Calculated properties

Pd2NiSi2 (P3m1); GAM (remark: doubtful: it relaxed to a cell whose proportions differ from the given one's by over 8%); N(E) within ~0.2 eV of EF: 0.823 states/eV per atom